Compound; Case; Functional; Remark; Clamped-ion permittivity ε_∞,a; High-frequency relative permittivity ε_∞ in the b direction; High-frequency dielectric constant along c
TiO₂ in the rutile structure with Sc on 2 of the Ti sites and F on 2 of the O sites in 8 formula units; lowest arrangement found, stress-free, space group P1, the ideal rutile cell's axes a ≤ b; PBEsol; the same calculation in PBEsol on the r2SCAN+rVV10 structure missed its lab check; 5.75; 5.73; 6.58
oxygen-deficient Zn-doped rutile TiO₂ (1 Ti-site Zn and 1 O vacancy in 12 f.u.); lowest arrangement found, stress-free, space group Pm, the ideal rutile cell's axes a ≤ b; LDA; the same calculation in PBEsol on the r2SCAN+rVV10 structure missed its lab check; 6.73; 6.73; 7.78
Ruddlesden-Popper phase Sr₃Ti₂O₇; (001) film at -0.5% biaxial strain, space group I4/mmm, the ideal Ruddlesden-Popper cell's axes a ≤ b; PBEsol; the same calculation in PBEsol on the r2SCAN+rVV10 structure missed its lab check; 5.55; 5.55; 5.25
Ba-alloyed SrTiO₃ perovskite with 3 Ba on the Sr sublattice per 4 formula units; lowest arrangement found, (001) film clamped to the lattice of SrRuO3, space group P4mm, pseudocubic axes a ≤ b; r²SCAN+rVV10; "not checked against measurements; for one orientation of the dopants; from finite fields, so perhaps 2-3% low"; 5.64; 5.64; 5.03
perovskite SrTiO₃ with 2 Sc substituting for Ti and 1 O vacancy per 4 formula units; lowest arrangement found, stress-free, space group Cm, pseudocubic axes a ≤ b ≤ c; PBEsol on r²SCAN+rVV10 geometries; this method missed its lab check; 4.76; 4.77; 4.57
perovskite SrTiO₃ with 1 Bi_Sr and 1 Na_Sr substitutions in 4 formula units; lowest arrangement found, stress-free, space group Pm, pseudocubic axes a ≤ b ≤ c; PBEsol on r²SCAN+rVV10 geometries; this method missed its lab check; 6.09; 6.11; 5.75
Y-substituted perovskite SrHfO₃ (1 Y_Hf + 1 H_i per 8 f.u.); lowest arrangement found, stress-free, space group P1, pseudocubic axes a ≤ b ≤ c; PBEsol on r²SCAN+rVV10 geometries; this method missed its lab check; 4.36; 4.29; 4.38
Zn/Ta co-substituted anatase TiO₂ with 2 Zn and 4 Ta on the Ti sublattice per 12 f.u.; lowest arrangement found, stress-free, space group P-1, the ideal anatase cell's axes a ≤ b; PBEsol; the same calculation in PBEsol on the r2SCAN+rVV10 structure missed its lab check; 5.89; 5.89; 5.39
8-formula-unit anatase TiO₂ supercell with 1 Hf substituted for Ti; (001) film at +2% biaxial strain, space group P2, the ideal anatase cell's axes a ≤ b; PBEsol; the same calculation in PBEsol on the r2SCAN+rVV10 structure missed its lab check; 6.35; 6.35; 5.97
perovskite (SrTiO₃)_4 containing 1 Sr-site La and 1 Ti-site Al; lowest arrangement found, (110) film clamped to the lattice of SrRuO3, space group P1, pseudocubic axes a ≤ b; LDA; "the same calculation in PBEsol on the r2SCAN+rVV10 structure missed its lab check; for one orientation of the dopants"; 5.64; 5.76; 5.72
rutile-structured TiO₂ with Ti-site Zr substitution (1 in 16 f.u.); stress-free, space group Fmmm, the ideal rutile cell's axes a ≤ b; LDA; the same calculation in PBEsol on the r2SCAN+rVV10 structure missed its lab check; 7.26; 7.26; 8.60
perovskite NaTaO3; (001) film at -3% biaxial strain, space group Pna21, pseudocubic axes a ≤ b; PBEsol on r²SCAN+rVV10 geometries; this method missed its lab check; 5.22; 5.22; 5.17
TiO₂ (anatase, 12 f.u.) with 2 of the Ti sites occupied by Y and 1 of the O sites vacant; lowest arrangement found, stress-free, space group P1, the ideal anatase cell's axes a ≤ b; PBEsol; the same calculation in PBEsol on the r2SCAN+rVV10 structure missed its lab check; 5.79; 5.24; 5.33
perovskite (SrTiO₃)_8 containing 1 Sr-site La and 1 Ti-site Ga; one quasi-random cell, stress-free, space group P1, pseudocubic axes a ≤ b ≤ c; PBEsol; the same calculation in PBEsol on the r2SCAN+rVV10 structure missed its lab check; 5.96; 5.96; 6.00
Ba-alloyed SrTiO₃ perovskite with 3 Ba on the Sr sublattice per 8 formula units; one quasi-random cell, stress-free, space group Cm, pseudocubic axes a ≤ b ≤ c; PBEsol on r²SCAN+rVV10 geometries; this method missed its lab check; 6.19; 6.15; 6.15
TiO₂ in the rutile structure with Y on 1 of the Ti sites and Cl on 1 of the O sites in 8 formula units; lowest arrangement found, stress-free, space group Cm, the ideal rutile cell's axes a ≤ b; LDA; the same calculation in PBEsol on the r2SCAN+rVV10 structure missed its lab check; 6.14; 6.10; 6.88